First-principles data

[DFT-PBEsol] M'-type yttrium tantalate, ε_biax = +0.5% in the (100) plane: harmonic mean of the directional hole effective masses = 1.843 m_0, energy relative to the unstrained structure = 0.402 meV/atom, mean in-plane stress (negative in compression) = 1.349 GPa
[DFT-PBEsol] orthorhombic ZnGeN2 in Pna21, +3% biaxial strain in the (001) plane, other dimensions held: harmonic mean of the directional hole effective masses = 0.363 m_0, mean in-plane stress (negative in compression) = 11.63 GPa
[PBE+D3(BJ)] CrO3 in Ama2 (remark: doubtful): harmonic mean of the directional hole effective masses = 2.545 m_0
[DFT (LDA)] Al₂PAs in P3m1: harmonic mean of the directional hole effective masses = 0.347 m_0
[DFT-PBE] Zn₃S₂Se in Cm: harmonic mean of the directional hole effective masses = 0.392 m_0
[DFT-PBEsol] Al₂GaInS₅O in P1, ε_biax = +3% in the (001) plane (remark: doubtful): harmonic mean of the directional hole effective masses = 1.003 m_0
[r2SCAN+rVV10] AlGaInP₃ in P3m1: harmonic mean of the directional hole effective masses = 0.274 m_0
[GFN1-xTB (tight binding)] Mo₄S₃Se₄Te in P3m1 (remark: doubtful: it relaxed to a cell whose proportions differ from the given one's by over 8%): harmonic mean of the directional hole effective masses = 1.191 m_0, isotropic shear modulus μ (Hill approximation) = 25.59 GPa, Young's modulus E in the Hill approximation = 65.85 GPa, C11 = 136.9 GPa, C12 = 25.26 GPa
[DFT-PBE] Al₆PAs₅ in P3m1: harmonic mean of the directional hole effective masses = 0.298 m_0
[GFN1-xTB (tight binding)] hexagonal boron nitride, uniaxial strain ∥ [11̄00]: +0.8% (remark: doubtful): harmonic mean of the directional hole effective masses = 1.257 m_0
[DFT-PBEsol] SrCeO₃ (strontium cerate) in P3m1, -3% (0001) biaxial strain, out-of-plane dimension fixed (remark: doubtful): harmonic mean of the directional hole effective masses = 4.103 m_0
[PBEsol+D3] Zn₂HgCdS₄ in P3m1: harmonic mean of the directional hole effective masses = 0.402 m_0
[DFT-PBE] HfZrO₄ (HZO) in P2₁/c, sheared by +1.12% between the [001] and [010] axes: harmonic mean of the directional hole effective masses = 1.884 m_0
[AM05] Zn₃Mg₄O₇ in Imm2: harmonic mean of the directional hole effective masses = 2.268 m_0
[DFT-PBEsol] BaO in P4/nmm, on the lattice of PbO: harmonic mean of the directional hole effective masses = 1.495 m_0
[r2SCAN+rVV10] Cd₂Y₂KCsN₄ in I4̄2m, ε_biax = +0.8% in the (001) plane: harmonic mean of the directional hole effective masses = 2.005 m_0
[DFT-PBE] Li₃P (lithium phosphide) in P6/mmm: harmonic mean of the directional hole effective masses = 0.675 m_0
[DFT-r2SCAN] YSbO₄ in I4₁/amd: harmonic mean of the directional hole effective masses = 1.800 m_0
[DFT-PBE] Zr₂N₂S in P6₃/mmc, sheared by +2.25% between the [11̄00] and [112̄0] axes: harmonic mean of the directional hole effective masses = 0.477 m_0
[DFT-PBE] In₈GeSiO₁₆ in P1̄, under 4 GPa (remark: doubtful): harmonic mean of the directional hole effective masses = 4.777 m_0
[DFT-PBE] TlLuSSe in R3m: harmonic mean of the directional hole effective masses = 0.302 m_0
[PW91] SnSi₃S₈ in C2, sheared by +1.8% between the [010] and [001] axes (remark: doubtful): harmonic mean of the directional hole effective masses = 1.525 m_0
[DFT-r2SCAN] Zn₂CdTe₃ in P3m1, uniaxial strain ∥ [11̄00]: +2%: harmonic mean of the directional hole effective masses = 0.241 m_0, energy relative to the unstrained structure = 2.083 meV/atom, σ (uniaxial, tension positive) = 1.091 GPa
[DFT-r2SCAN] Al₂Ga₃InN₆ in Cm, ε_biax = -1% in the (001) plane (remark: doubtful): harmonic mean of the directional hole effective masses = 0.659 m_0
[WC] BaKF₃ in Pm3̄m (remark: doubtful): harmonic mean of the directional hole effective masses = 1.712 m_0
[DFT-PBE] Zn₄Cd₃MgO₈ in Pm, uniaxial strain ∥ [001]: +1.5%: harmonic mean of the directional hole effective masses = 0.334 m_0
[DFT-PBE] Al₂InScO₆ in R3 (remark: doubtful): harmonic mean of the directional hole effective masses = 4.358 m_0
[DFT-PBEsol] Sb2SeTe2, sheet, +1.5% uniaxial strain along a shortest lattice vector (remark: doubtful): harmonic mean of the directional hole effective masses = 0.727 m_0
[LDA (VWN)] B3 zinc oxide, ε_biax = +1.5% in the (111) plane: harmonic mean of the directional hole effective masses = 0.376 m_0 [measured: unstrained ZnO (wurtzite, P63mc): hole mass = 0.59 m_e (single value)]
[TPSS] Sc₂CdO₄ in Fd3̄m (remark: doubtful): harmonic mean of the directional hole effective masses = 0.881 m_0
[vdW-DF2] Sn3SiO8 in R-3, +1.6% biaxial strain in the (0001) plane: harmonic mean of the directional hole effective masses = 2.381 m_0
[DFT-PBE] Sc2YAl3N6 in C2/m: harmonic mean of the directional hole effective masses = 0.297 m_0